Calculated properties

1. the intermediate in the aqueous cleavage of the Mo-O bond of MoO2(OH)-OMoO2OH (a cluster model of MoO3) by HF, 3 further explicit waters, etchant at 1 mol/L, a path on which the metal first binds the new group; at this point: with the bond whole and a new group other than water on the metal: ωB97M-V/SMD//B3LYP-D4 WBI of the Mo–O bond to the leaving group 0.62, IAO charge on the central Mo atom 1.92 e, IAO charge on the leaving O -0.80 e, Wiberg bond order of the new Mo–F bond 0.57
2. the second transition state in the aqueous cleavage of the Mo-O bond of MoO2(OH)-OMoO2OH (a cluster model of MoO3) by HF with H3O⁺, 3 further explicit waters, etchant at 1 mol/L, its parts already together, a path on which the metal first binds the new group; at this point: H transfer: ωB97M-V/SMD//B3LYP-D4 WBI of the Mo–O bond to the leaving group 0.21, IAO charge on the central Mo atom 1.93 e, IAO charge on the leaving O -0.80 e
3. third transition state in the aqueous cleavage of the Mo-O bond of MoO2(OH)-OMoO2OH (a cluster model of MoO3) by acetic acid, 3 further explicit waters, etchant at 1 mol/L, a path on which the metal first binds the new group; at this point: H transfer: ωB97M-V/SMD//B3LYP-D4 WBI of the Mo–O bond to the leaving group 0.23, IAO charge on the central Mo atom 1.87 e, IAO charge on the leaving O -0.83 e
4. third intermediate in the aqueous cleavage of the Mo-O bond of MoO2(OH)-OMoO2OH (a cluster model of MoO3) by acetic acid, 3 further explicit waters, etchant at 1 mol/L, a path on which the metal first binds the new group; at this point: with the bond whole and a new group other than water on the metal: ωB97M-V/SMD//B3LYP-D4 WBI of the Mo–O bond to the leaving group 0.15, IAO charge on the central Mo atom 1.87 e, IAO charge on the leaving O -0.80 e